Calculated properties

V3Mo5N8 (P-3m1, #164), oxygen on the nitrogen site (O_N) (next to 3 Mo and 3 V), 1 in 16 by r²SCAN → ΔE_sub -1.69 eV
Ag5Al3, (100) film, about 9 Å thick ({103} on the underlying tetragonal axes), with Au for the outermost Ag by GGA-PBEsol → N(E) within ~0.2 eV of EF 0.329 states/eV per atom
Mo4SSe5Te2 (P3m1, #156), neutral missing molybdenum atom (v_Mo) (site 3 of 4), 36-atom cell by HSE06+D3(BJ) (remark: doubtful) → total magnetic moment per cell 0.500 μB, largest local magnetic moment (spin contribution) 0.074 μB
GeFCl (P1), neutral Ge interstitial, 36-atom cell, from the pure elements by LDA (remark: doubtful: it includes the strain energy of another functional's geometry) → E_f 1.42 eV
Ge4S6TeSe, sheet by HSE (remark: doubtful: it includes the strain energy of another functional's geometry) → ΔE_mix vs. isostructural 2D Ge2S3Se and 2D Ge2S3Te 1.058 meV/atom
Ca2La4As3N2 (I4/mmm, #139), neutral missing arsenic atom (v_As) (8-fold site), 33-atom cell by SG4 → N(E) within ~0.4 eV of EF 0.300 states/eV per atom
Y4Hf2ZrO12 (P1) by r²SCAN → average volume per atom 13.1 Å3/atom
Ti6ZnGa (P4/mmm), neutral Ti vacancy (next to 2 Ga, 8 Ti and 2 Zn), 32-atom cell by GGA-PBEsol → N(E) within ~0.4 eV of EF 1.177 states/eV per atom
Mg8Bi (I4/mmm, #139), (100) face, 4.9 Å film by r²SCAN+SOC (remark: doubtful: it includes the strain energy of another functional's geometry) → γ_surf 0.79 J/m²
ZrTa2Pt2Se10 (P3m1, #156), antimony on the platinum site (Sb_Pt) (site 2 of 2), 1 in 6 by LDA → N(E) within ~0.4 eV of EF 0.366 states/eV per atom
Na4Ta3NbSe6Te2 (Cm) by GGA-PBEsol → density 7.201 g/cm³, average distance from each atom to its closest neighbor 2.704 angstrom, cell length a 31.23 angstrom, unit-cell parameter b 3.560 angstrom, c 6.164 angstrom, β (conventional cell) 101.4 deg
CeRh2B2C (I4/mmm, #139), (100) face, 5.7 Å film by r²SCAN → workfunction 3.98 eV